DFT results

compound; symmetry; case; method; result
W5Ag3; Immm; (100) surface, 8.3 Å film; HSE06 hybrid DFT; density of states within about 0.2 eV of the Fermi level 0.600 states/eV per atom
La8Al2Ge; C2/m; (001) face, slab thickness = 6.7 Å; HSE06 hybrid DFT; density of states within about 0.2 eV of the Fermi level 0.832 states/eV per atom
Mn2Rh3Sb; P-3m1; (11-20) surface, 8.7 Å film; DFT (PBEsol); "density of states within about 0.2 eV of the Fermi level 0.696 states/eV per atom; spin polarisation near the Fermi level 27.95 %; largest spin moment on one atom 3.992 μB"
Ba2MgAu; R3m; (11-20) surface, 9.5 Å film; vdW-DF-C09; density of states within about 0.2 eV of the Fermi level 0.695 states/eV per atom
Sr2Pd2Bi3; -; (100) film, approximately 11 Å thick, indexed in the ordered unit cell, with Sb on the outermost Bi sites; DFT (PBEsol); density of states within about 0.2 eV of the Fermi level 0.310 states/eV per atom
Ge3C; R-3m; -; DFT-LDA; density of states within about 0.2 eV of the Fermi level 0.087 states/eV per atom
Ag2Cu; Fmmm; (110) face, slab thickness = 7.6 Å; DFT (PBEsol); density of states within about 0.2 eV of the Fermi level 0.291 states/eV per atom
HfTaSi; I4/mmm; (001) face, slab thickness = 21.7 Å; r²SCAN+rVV10; density of states within about 0.2 eV of the Fermi level 0.504 states/eV per atom